[ωB97M-V/SMD//B3LYP-D4] Ge-Si bond oxidation in an aqueous medium with HO2⁻ as the oxidant (SiGe represented by a Ge(OH)3-SiH3 cluster), 3 further explicit waters, etchant at 1 mol/L, multistep oxidation (remark: this method missed its lab check; ωB97M-V's barriers for Ge and SiGe are far above those from measured etch rates): largest free energy barrier at 25 °C measured from the reactants or any preceding on- or off-pathway minimum = 79.2 kJ/mol, base-10 logarithm of the per-bond Eyring rate in s⁻¹ at 25 °C and an etchant concentration of 1 mol L⁻¹ = -1.1
[PBE0-D3(BJ)/SMD//B3LYP-D4] aqueous cleavage of the Si-N bond of Si(SiH3)3-NHSiH3 (a cluster model of silicon-rich nitride) by HF with H3O⁺, 3 further explicit waters, etchant at 1 mol/L, its parts already together, associative path (remark: this method missed its lab check; ωB97M-V's Si-N barriers are far below those from measured etch rates): Gibbs free energy barrier at 25 °C (largest rise from the reactants or any preceding minimum) = 24.5 kJ/mol, base-10 logarithm of the per-bond Eyring rate in s⁻¹ at 25 °C and a pre-associated etchant concentration of 1 mol L⁻¹ = 8.5
[r²SCAN-D4/SMD//B3LYP-D4] Si–Si bond oxidation in SiH(SiH3)2-SiH3 (Si cluster model) by aqueous HO2⁻, 4 further explicit waters, etchant at 1 mol/L, multistep oxidation (remark: this method missed its lab check): Gibbs free energy barrier at 25 °C (largest rise from the reactants or any preceding minimum) = 35.3 kJ/mol, base-10 logarithm of the per-bond Eyring rate in s⁻¹ at 25 °C and an etchant concentration of 1 mol L⁻¹ = 6.6
[PBE0-D3(BJ)/SMD//B3LYP-D4] the aqueous cleavage of the Ge-O bond of Ge(OH)3-OGe(OH)3 (a cluster model of GeO2) by H3PO4, 3 further explicit waters, etchant at 1 mol/L, an alternative to the lowest path found, associative path (remark: this method missed its lab check): Gibbs free energy barrier at 25 °C (largest rise from the reactants or any preceding minimum) = 36.9 kJ/mol
[ωB97M-V/C-PCM//B3LYP-D4] the aqueous cleavage of the Ge-O bond of Ge(OH)-OGeOH (a cluster model of GeO) by OH⁻, 3 further explicit waters, etchant at 1 mol/L, associative path (remark: this method missed its lab check): Gibbs free energy barrier at 25 °C (largest rise from the reactants or any preceding minimum) = 76.4 kJ/mol, base-10 logarithm of the per-bond Eyring rate in s⁻¹ at 25 °C and an etchant concentration of 1 mol L⁻¹ = -0.6
[r²SCAN-D4/SMD//B3LYP-D4] the aqueous oxidation of the Cd-S bond of Cd(OH)(H2O)2-SH (a cluster model of CdS) by H2O2, 3 further explicit waters, etchant at 1 mol/L, an alternative to the lowest path found, multistep oxidation (remark: this method missed its lab check; a structure keeps a stray imaginary mode; the metal has fewer neighbors than in many solids, so may react far more easily than its film; the metal may hold too few waters; ωB97M-V's barriers on metals are below measured ones): Gibbs free energy barrier at 25 °C (largest rise from the reactants or any preceding minimum) = 66.0 kJ/mol
[ωB97M-V/C-PCM//B3LYP-D4] the aqueous oxidation of the Si-Ge bond of Si(OH)3-Ge(GeH3)3 (a cluster model of SiGe) by peracetic acid, 3 further explicit waters, etchant at 1 mol/L, multistep oxidation (remark: this method missed its lab check; ωB97M-V's barriers for Ge and SiGe are far above those from measured etch rates): Gibbs free energy barrier at 25 °C (largest rise from the reactants or any preceding minimum) = 93.0 kJ/mol, base-10 logarithm of the per-bond Eyring rate in s⁻¹ at 25 °C and an etchant concentration of 1 mol L⁻¹ = -3.5
[ωB97M-V/C-PCM//B3LYP-D4] Si–Si bond scission in SiH(OH)2-SiH3 (Si cluster model) by aqueous F⁻ in the presence of NH4⁺, 3 further explicit waters, etchant at 1 mol/L, its parts already together, associative path (remark: this method missed its lab check): Gibbs free energy barrier at 25 °C (largest rise from the reactants or any preceding minimum) = 41.5 kJ/mol, base-10 logarithm of the per-bond Eyring rate in s⁻¹ at 25 °C and a pre-associated etchant concentration of 1 mol L⁻¹ = 5.5
[PBE0-D3(BJ)/SMD//B3LYP-D4] the aqueous cleavage of the Si-C bond of SiF3-C2H5 (a cluster model of a low-k film, as made or after a plasma) by OH⁻, 3 further explicit waters, etchant at 1 mol/L, associative path (remark: this method missed its lab check): Gibbs free energy barrier at 25 °C (largest rise from the reactants or any preceding minimum) = 137.5 kJ/mol, base-10 logarithm of the per-bond Eyring rate in s⁻¹ at 25 °C and an etchant concentration of 1 mol L⁻¹ = -11.3
[PBE0-D3(BJ)/SMD//B3LYP-D4] the aqueous cleavage of the Ge-O bond of Ge(OH)3-OGe(OH)3 (a cluster model of GeO2) by water, 4 further explicit waters, in pure water, associative path (remark: this method missed its lab check): Gibbs free energy barrier at 25 °C (largest rise from the reactants or any preceding minimum) = 48.3 kJ/mol, per-bond log10 TST rate (rate in s⁻¹) in water alone at T = 25 °C = 4.3
[LC-ωPBE-D3(BJ)/SMD//B3LYP-D4] aqueous cleavage of the Si-O bond of Si(CH3)2-O in the ring Si(CH3)2O(SiH2O) (a cluster model of a low-k organosilicate) by acid hydrolysis with H3O⁺, 3 further explicit waters, etchant at 1 mol/L, associative path (remark: this method missed its lab check; probably too high, as the hydronium must stay beside the bond): Gibbs free energy barrier at 25 °C (largest rise from the reactants or any preceding minimum) = 52.5 kJ/mol, base-10 logarithm of the per-bond Eyring rate in s⁻¹ at 25 °C and an etchant concentration of 1 mol L⁻¹ = 3.6
[ωB97M-V/C-PCM//B3LYP-D4] HF-mediated Ga–N bond scission in the GaN model cluster Ga(NH2)2(NH3)-NHGa(NH2)2(NH3) in water, 3 further explicit waters, etchant at 1 mol/L, an alternative to the lowest path found, a path on which the metal first binds the new group (remark: this method missed its lab check; the metal has fewer neighbors than in many solids, so may react far more easily than its film; the metal may hold too few waters; ωB97M-V's barriers on metals are below measured ones; forms with a further bridge, which can be much lower, were left out): Gibbs free energy barrier at 25 °C (largest rise from the reactants or any preceding minimum) = 70.0 kJ/mol
[LC-ωPBE-D3(BJ)/SMD//B3LYP-D4] the aqueous cleavage of the Mo-O bond of MoO2(OH)-OMoO2OH (a cluster model of MoO3) by H3PO4, 1 further explicit water, etchant at 1 mol/L, a path on which the metal first binds the new group (remark: this method missed its lab check; the metal has fewer neighbors than in many solids, so may react far more easily than its film; the metal may hold too few waters; ωB97M-V's barriers on metals are below measured ones; forms with a further bridge, which can be much lower, were left out): Gibbs free energy barrier at 25 °C (largest rise from the reactants or any preceding minimum) = 35.9 kJ/mol, base-10 logarithm of the per-bond Eyring rate in s⁻¹ at 25 °C and an etchant concentration of 1 mol L⁻¹ = 6.5
[r²SCAN-D4/SMD//B3LYP-D4] aqueous cleavage of the Si-O bond of Si(OH)3-OH by water (helped by NH4⁺), 3 further explicit waters, etchant at 1 mol/L, an alternative to the lowest path found, associative path (remark: this method missed its lab check): Gibbs free energy barrier at 25 °C (largest rise from the reactants or any preceding minimum) = 75.7 kJ/mol
[ωB97M-V/SMD//B3LYP-D4] Si–Si bond oxidation in Si(SiH3)F2-SiH3 (Si cluster model) by aqueous HO2⁻, 4 further explicit waters, etchant at 1 mol/L, multistep oxidation (remark: this method missed its lab check; a deeper minimum may come first, from which it would be higher): Gibbs free energy barrier at 25 °C (largest rise from the reactants or any preceding minimum) = 35.0 kJ/mol, base-10 logarithm of the per-bond Eyring rate in s⁻¹ at 25 °C and an etchant concentration of 1 mol L⁻¹ = 6.7
[ωB97M-V/C-PCM//B3LYP-D4] In–O bond cleavage in In(OH)2(H2O)-OIn(OH)2(H2O) (a cluster model of In2O3) by H2O2 in aqueous solution with the reagent's O–O bond left intact, 3 further explicit waters, etchant at 1 mol/L, a path on which the metal first binds the new group (remark: this method missed its lab check; the metal has fewer neighbors than in many solids, so may react far more easily than its film; the metal may hold too few waters; ωB97M-V's barriers on metals are below measured ones; forms with a further bridge, which can be much lower, were left out): Gibbs free energy barrier at 25 °C (largest rise from the reactants or any preceding minimum) = 40.7 kJ/mol, base-10 logarithm of the per-bond Eyring rate in s⁻¹ at 25 °C and an etchant concentration of 1 mol L⁻¹ = 5.7
[r²SCAN-D4/SMD//B3LYP-D4] aqueous Al–P oxidation reaction between H2O2 and the AlCl2(H2O)–PH2 molecular cluster model of AlP, 3 further explicit waters, etchant at 1 mol/L, multistep oxidation (remark: this method missed its lab check; the metal has fewer neighbors than in many solids, so may react far more easily than its film; the metal may hold too few waters; ωB97M-V's barriers on metals are below measured ones): Gibbs free energy barrier at 25 °C (largest rise from the reactants or any preceding minimum) = 35.0 kJ/mol, base-10 logarithm of the per-bond Eyring rate in s⁻¹ at 25 °C and an etchant concentration of 1 mol L⁻¹ = 6.7
[DLPNO-CCSD(T)/CBS//B3LYP-D4 plus ωB97M-V/SMD solvation] Si–Si bond rupture in aqueous medium with HF2⁻ as the etching species (silicon represented by the cluster SiH2(SiH3)–SiH3), 4 further explicit waters, etchant at 1 mol/L, associative path (remark: this method missed its lab check): Gibbs free energy barrier at 25 °C (largest rise from the reactants or any preceding minimum) = 120.4 kJ/mol, base-10 logarithm of the per-bond Eyring rate in s⁻¹ at 25 °C and an etchant concentration of 1 mol L⁻¹ = -8.3
[r²SCAN-D4/SMD//B3LYP-D4] the aqueous cleavage of the Si-N bond of Si(NH2)2(OH)-N(SiH3)2 (a cluster model of silicon nitride) by two HF, 3 further explicit waters, etchant at 1 mol/L, its parts already together, associative path (remark: this method missed its lab check; probably overstates the barrier, as another protonated group would leave first; ωB97M-V's Si-N barriers are far below those from measured etch rates): Gibbs free energy barrier at 25 °C (largest rise from the reactants or any preceding minimum) = 68.2 kJ/mol, base-10 logarithm of the per-bond Eyring rate in s⁻¹ at 25 °C and a pre-associated etchant concentration of 1 mol L⁻¹ = 0.8
[r²SCAN-D4/SMD//B3LYP-D4] the aqueous cleavage of the In-O bond of In(OH)2(H2O)-OSi(OH)3 (a cluster model of a silicate of In) by HF2⁻, 3 further explicit waters, etchant at 1 mol/L, a path on which the metal first binds the new group (remark: this method missed its lab check; the metal has fewer neighbors than in many solids, so may react far more easily than its film; the metal may hold too few waters; ωB97M-V's barriers on metals are below measured ones; forms with a further bridge, which can be much lower, were left out): Gibbs free energy barrier at 25 °C (largest rise from the reactants or any preceding minimum) = 32.4 kJ/mol, base-10 logarithm of the per-bond Eyring rate in s⁻¹ at 25 °C and an etchant concentration of 1 mol L⁻¹ = 7.1
[LC-ωPBE-D3(BJ)/SMD//B3LYP-D4] Si etch reaction in which HF(aq) and H3O⁺(aq) cleave the Si-Si bond of the model cluster SiH(OH)2-SiH3, 3 further explicit waters, etchant at 1 mol/L, its parts already together, associative path (remark: this method missed its lab check): Gibbs free energy barrier at 25 °C (largest rise from the reactants or any preceding minimum) = 120.5 kJ/mol, base-10 logarithm of the per-bond Eyring rate in s⁻¹ at 25 °C and a pre-associated etchant concentration of 1 mol L⁻¹ = -8.3
[LC-ωPBE-D3(BJ)/SMD//B3LYP-D4] reaction of the HF2⁻ anion with SnF3–OSn(OH)3 (model compound for SnO2) that cleaves the Sn–O linkage in water, 3 further explicit waters, etchant at 1 mol/L, a path on which the metal first binds the new group (remark: this method missed its lab check; the metal has fewer neighbors than in many solids, so may react far more easily than its film; the metal may hold too few waters; ωB97M-V's barriers on metals are below measured ones; forms with a further bridge, which can be much lower, were left out): Gibbs free energy barrier at 25 °C (largest rise from the reactants or any preceding minimum) = 86.3 kJ/mol, base-10 logarithm of the per-bond Eyring rate in s⁻¹ at 25 °C and an etchant concentration of 1 mol L⁻¹ = -2.3
[LC-ωPBE-D3(BJ)/SMD//B3LYP-D4] the aqueous cleavage of the V-O bond of VO(OH)2-OVO(OH)2 (a cluster model of V2O5) by HF2⁻, 3 further explicit waters, etchant at 1 mol/L, an alternative to the lowest path found, a path on which the metal first binds the new group (remark: this method missed its lab check; the metal has fewer neighbors than in many solids, so may react far more easily than its film; the metal may hold too few waters; ωB97M-V's barriers on metals are below measured ones; forms with a further bridge, which can be much lower, were left out): Gibbs free energy barrier at 25 °C (largest rise from the reactants or any preceding minimum) = 35.9 kJ/mol
[LC-ωPBE-D3(BJ)/SMD//B3LYP-D4] HF-mediated oxidation of the Si-H linkage of cluster SiH(GeH3)2-H (SiGe model) by H2O2 in H2O, 3 further explicit waters, etchant at 1 mol/L, its parts already together, multistep oxidation (remark: this method missed its lab check): Gibbs free energy barrier at 25 °C (largest rise from the reactants or any preceding minimum) = 164.5 kJ/mol, base-10 logarithm of the per-bond Eyring rate in s⁻¹ at 25 °C and a pre-associated etchant concentration of 1 mol L⁻¹ = -16.0
[LC-ωPBE-D3(BJ)/SMD//B3LYP-D4] splitting of the germanium model compound Ge(GeH3)(OH)2-GeH3 at the Ge-Ge bond by the HF2⁻ anion in water, 3 further explicit waters, etchant at 1 mol/L, an alternative to the lowest path found, associative path (remark: this method missed its lab check; ωB97M-V's barriers for Ge and SiGe are far above those from measured etch rates): Gibbs free energy barrier at 25 °C (largest rise from the reactants or any preceding minimum) = 136.4 kJ/mol
[ωB97M-V/C-PCM//B3LYP-D4] cleavage of the Si–Ge bond by aqueous F⁻ in the SiF3-Ge(GeH3)3 cluster model of SiGe, 3 further explicit waters, etchant at 1 mol/L, associative path (remark: this method missed its lab check; rough, as its top isn't a saddle; ωB97M-V's barriers for Ge and SiGe are far above those from measured etch rates): Gibbs free energy barrier at 25 °C (largest rise from the reactants or any preceding minimum) = 36.7 kJ/mol, base-10 logarithm of the per-bond Eyring rate in s⁻¹ at 25 °C and an etchant concentration of 1 mol L⁻¹ = 6.4
[LC-ωPBE-D3(BJ)/SMD//B3LYP-D4] wet-chemical oxidation of silicon by an aqueous NH3/H2O2 mixture as modeled at the Si-Si bond of the SiF3-SiH3 cluster, 3 further explicit waters, etchant at 1 mol/L, its parts already together, an alternative to the lowest path found, multistep oxidation (remark: this method missed its lab check): Gibbs free energy barrier at 25 °C (largest rise from the reactants or any preceding minimum) = 56.0 kJ/mol
[PBE0-D3(BJ)/SMD//B3LYP-D4] aqueous cleavage of the Si-Si bond of SiF3-SiH2PH2 (a cluster model of phosphorus-doped silicon) by HF, 3 further explicit waters, etchant at 1 mol/L, an alternative to the lowest path found, associative path (remark: this method missed its lab check): Gibbs free energy barrier at 25 °C (largest rise from the reactants or any preceding minimum) = 110.5 kJ/mol
[LC-ωPBE-D3(BJ)/SMD//B3LYP-D4] HF-mediated In–O bond scission in the In2O3 model cluster In(OH)2(H2O)-OIn(OH)2(H2O) in water, 3 further explicit waters, etchant at 1 mol/L, a path on which the metal first binds the new group (remark: this method missed its lab check; the metal has fewer neighbors than in many solids, so may react far more easily than its film; the metal may hold too few waters; ωB97M-V's barriers on metals are below measured ones; forms with a further bridge, which can be much lower, were left out): Gibbs free energy barrier at 25 °C (largest rise from the reactants or any preceding minimum) = 37.0 kJ/mol, base-10 logarithm of the per-bond Eyring rate in s⁻¹ at 25 °C and an etchant concentration of 1 mol L⁻¹ = 6.3
[ωB97M-V/C-PCM//B3LYP-D4] the aqueous cleavage of the Ga-N bond of [Ga(OH)3-NH2]⁻ (a cluster model of GaN in an alkali) by H3PO4, 3 further explicit waters, etchant at 1 mol/L, a path on which the metal first binds the new group (remark: this method missed its lab check; the metal has fewer neighbors than in many solids, so may react far more easily than its film; the metal may hold too few waters; ωB97M-V's barriers on metals are below measured ones): Gibbs free energy barrier at 25 °C (largest rise from the reactants or any preceding minimum) = 17.6 kJ/mol, base-10 logarithm of the per-bond Eyring rate in s⁻¹ at 25 °C and an etchant concentration of 1 mol L⁻¹ = 9.7
[PBE0-D3(BJ)/SMD//B3LYP-D4] aqueous cleavage of the Si-Si bond of SiF3-SiH2PH2 (a cluster model of phosphorus-doped silicon) by F⁻, 3 further explicit waters, etchant at 1 mol/L, associative path (remark: this method missed its lab check): Gibbs free energy barrier at 25 °C (largest rise from the reactants or any preceding minimum) = 67.4 kJ/mol, base-10 logarithm of the per-bond Eyring rate in s⁻¹ at 25 °C and an etchant concentration of 1 mol L⁻¹ = 1.0
[DLPNO-CCSD(T)/CBS//B3LYP-D4 plus ωB97M-V/SMD solvation] hydrolytic cleavage of the Si-O bond in aqueous Si(CH3)(OH)2-OSiH3 (a cluster representing a low-k OSG dielectric), 1 further explicit water, in pure water, an alternative to the lowest path found, associative path (remark: this method missed its lab check): Gibbs free energy barrier at 25 °C (largest rise from the reactants or any preceding minimum) = 137.9 kJ/mol